NaBa2AgO4 in #139 / G0W0 with the Bethe-Salpeter equation (from r2SCAN) / lowest zero-momentum exciton energy EX (G0W0/BSE) 1.95 eV / lowest singlet exciton binding energy based on G0W0 quasiparticle energies 1.28 eV
molybdic anhydride (MoO3) in #176 / G0W0 with the Bethe-Salpeter equation (from r2SCAN) / lowest zero-momentum exciton energy EX (G0W0/BSE) 3.43 eV / calculated binding energy of the exciton associated with the optical gap 1.66 eV
Tl2TeCl6 in #148 / G0W0 with the Bethe-Salpeter equation (from r2SCAN) / lowest zero-momentum exciton energy EX (G0W0/BSE) 3.80 eV / calculated binding energy of the exciton associated with the optical gap 0.47 eV
GaSi2P in #160 / G0W0 with the Wannier-Mott model (from r2SCAN) / lowest zero-momentum exciton energy EX (G0W0/BSE) 2.11 eV